| crystal | symmetry | system | method | remark | quadrupole interaction constant eQV_zz/h for zirconium-91 [MHz] | EFG asymmetry (V_xx − V_yy)/V_zz | local spin population from Voronoi analysis [electrons] | spin-up minus spin-down s occupation in the atom's PAW sphere [electrons] | PAW-sphere p spin population of the atom [electrons] | d-projected spin magnetization within the atom's PAW sphere [electrons] |
|---|---|---|---|---|---|---|---|---|---|---|
| monoclinic zirconia | P2_1/c | pair made of Zr-site Ga and O-site F (Ga_{Zr}–F_{O}), charge +1, spin 1/2, on the O site with 3 Zr at a mean 2.09 Å, about C1 symmetry, nucleus: Zr with 7 O at 2.04 to 2.33 Å, 2.33 Å from the atom with the most spin | HSE06 | a lower, rearranged state exists | -38.2 | 0.37 | -0.010 | -0.002 | -0.001 | -0.007 |